Calculated properties

According to HSE06 hybrid DFT, FrAlSe₂ (C2/c) has a computed smallest direct gap of 3.63 eV, a computed band gap including spin-orbit coupling of 3.60 eV and a computed minimum direct band gap with spin-orbit coupling of 3.62 eV.
According to HSE06 hybrid DFT, C-type Pr₂O₃ (remark: 4f levels left out) has a computed smallest direct gap of 5.08 eV.
At the r2SCAN+rVV10 level, Cs₃HgBr₅ (Pnma) shows a computed smallest direct gap of 2.86 eV and a computed band gap including spin-orbit coupling of 2.76 eV.
At the HSE06 hybrid DFT level, SnH₂F₄ (Cc) shows a computed smallest direct gap of 5.78 eV, a computed band gap including spin-orbit coupling of 5.67 eV and a computed minimum direct band gap with spin-orbit coupling of 5.71 eV.
According to HSE06 hybrid DFT, NaSi₃BO₈ (P-1) has a computed smallest direct gap of 7.28 eV and a computed band gap including spin-orbit coupling of 7.17 eV.
At the GW (G0W0@r2SCAN) level, ordered In₀.₅Al₀.₅N (I-42d) shows a computed smallest direct gap of 2.82 eV, a quasiparticle weight at the valence band maximum of 0.77, a quasiparticle weight at the conduction band minimum of 0.81, a computed band gap including spin-orbit coupling of 2.82 eV and a computed minimum direct band gap with spin-orbit coupling of 2.82 eV. As measured, In0.5Al0.5N (alloy, wurtzite, P63mc) has an optical gap of 2.56 eV (film, sputtered on sapphire, degenerate n-type 10^20-10^21 cm-3, Burstein-Moss shifted).
At the r2SCAN+rVV10 level, Rb₂KPbCl₆ (P2₁/c) shows a computed smallest direct gap of 0.39 eV and a computed band gap including spin-orbit coupling of 0.36 eV.
At the HSE06 hybrid DFT level, Tl2CaCeSe4 (P2/m) shows a computed smallest direct gap of 1.25 eV, a computed band gap including spin-orbit coupling of 0.70 eV and a computed minimum direct band gap with spin-orbit coupling of 1.17 eV.
At the HSE06 hybrid DFT level, Cs₃Fe₂Cl₉ (P-3m1) shows a computed smallest direct gap of 3.07 eV.
According to HSE06 hybrid DFT, Sr2ScZrO6 (P21/c) has a computed smallest direct gap of 0.11 eV.
According to r2SCAN+rVV10, K₂TlRhBr₆ (R-3) has a computed smallest direct gap of 1.63 eV and a computed band gap including spin-orbit coupling of 1.39 eV.
According to HSE06 hybrid DFT, CsP (P2₁2₁2₁) has a computed smallest direct gap of 1.51 eV and a computed band gap including spin-orbit coupling of 1.51 eV.
At the HSE06 hybrid DFT level, RuHCl₅ (C2/c) shows a computed smallest direct gap of 1.94 eV.
According to r2SCAN meta-GGA, K₃CuMg₂F₉ (C2/m) has a computed smallest direct gap of 1.13 eV.
According to HSE06 hybrid DFT, KMgHBr2 (P4/mmm) has a computed smallest direct gap of 4.10 eV and a computed band gap including spin-orbit coupling of 3.86 eV.
According to HSE06 hybrid DFT, KLaS₄ (P4/nbm) has a computed smallest direct gap of 2.75 eV and a computed band gap including spin-orbit coupling of 2.28 eV.